Calculated properties

formula	space group	method	remark	net spin moment [μ_B/atom]
YAgGe	P-62m	DFT (PBE)	-	0.00
Al2 Ba3 Ge2	Immm, no. 71	DFT (r2SCAN)	-	0.00
K5Na(IO3)6	P1	DFT (r2SCAN)	-	0.00
L21 Ni$_2$MnGe	-	DFT (r2SCAN)	-	1.08
Rh1 Te4 Zr1	P2/m, no. 10	r²SCAN+rVV10	-	0.00
BaCrO4	Pnma	r²SCAN+U	-	0.00
La1 N2 Zr1	R$\bar{3}$m, no. 166	DFT (r2SCAN)	-	0.00
Nb1 O4 Sc1	P$\bar{1}$, no. 2	DFT (r2SCAN)	-	0.00
O4 Pb1 Si1	I4$_1$/amd, no. 141	r²SCAN+rVV10	-	0.00
α-ThCl$_4$	-	DFT (r2SCAN)	-	0.00
B2 Cs2 Nb2 O9	Cm, no. 8	DFT (r2SCAN)	-	0.00
Dy6Ni16Si7	R3m	DFT (r2SCAN)	4f moments left out	0.00
BiCdO2Cl	Cmcm	r²SCAN+rVV10	-	0.00
cubic perovskite BaZrO$_3$	-	r²SCAN+rVV10	-	0.00
LaRh3Si2	Imma	DFT (r2SCAN)	-	0.00
K2 Re3 Se6	C2/c, no. 15	DFT (r2SCAN)	-	0.00